Calculated properties

RPBE run on diffusion of titanium in bulk iridium (remark: the same calculation in r2SCAN missed its lab check) finished: migration barrier of the pair of substitutional Ti and a vacancy on Ir sites = 2.66 eV